Calculated properties

| compound | space group | case | functional | remark | result |
|---|---|---|---|---|---|
| HfTiGe2O8 | No. 44 | neutral vacant Ge site (site 1 of 2), 24-atom supercell, referenced to the pure elements | MACE-MPA-0 (machine-learned potential) | - | defect formation enthalpy ΔH_f 9.9 eV |
| CaZn7O8 | P3m1 | S substituting for O (site 1 of 4), 12.5% S | HSE06 | - | a-axis lattice constant 6.812 angstrom; unit-cell edge length c 5.378 angstrom; average distance from the dopant site to its 4 nearest neighbors 2.369 angstrom; change in cell volume per atom 7.004 % |
| CaCuAl | No. 139 | (100) surface, film 4.3 angstroms in thickness | optB86b-vdW | doubtful: it includes the strain energy of another functional's geometry | γ_surf 1.1 J/m2 |
| In6P2As3Sb | No. 10 | - | r2SCAN | without LO-TO splitting | ω_max(Γ) 213 cm⁻¹ |
| Li2NbO3 | No. 12 | (010) surface, film 8.8 angstroms in thickness | r2SCAN+D3(BJ)-ATM | - | calculated bandgap 1.5 eV |
| CdZn6S7 | No. 160 | Bi substitutional on Zn (site 2 of 6), substitution level 1/18 | HSE06 | doubtful | calculated width of the largest electronic gap close to E_F 1.251 eV |
| Na2Ti6O13 | No. 12 | neutral vacant O site (site 1 of 7), cell size N_atoms = 42 | r2SCAN | - | net μ_spin per cell 2 μB; largest single-site spin moment (m_max) 0.471 μB |
| Nb2Ru | - | (001) film, ca. 10 Å thick, outermost niobium exchanged for tantalum | PBEsol | - | mean nearest-neighbour (NN) spacing 2.669 angstrom; thickness t measured between outermost atomic centres 7.640 angstrom; minimum distance d_min from a substitution site to any atom in the rest of the slab 2.627 angstrom |